DFT results

reaction of Ta(CH3O)(CH3)3Cl with CH3OH to form Ta(CH3O)2(CH3)3 and HCl in the gas phase by ωB97M-V//ωB97X-D3(BJ) (remark: this method missed its lab check on transition metals' reaction enthalpies) -> ΔrH(298 K) 4.3 kJ/mol, reaction Gibbs energy ΔrG at 100 °C and 1 bar 9.9 kJ/mol, reaction Gibbs energy ΔrG at 200 °C and 1 bar 12.0 kJ/mol, reaction Gibbs energy ΔrG at 300 °C and 1 bar 14.1 kJ/mol, reaction Gibbs energy ΔrG at 400 °C and 1 bar 16.2 kJ/mol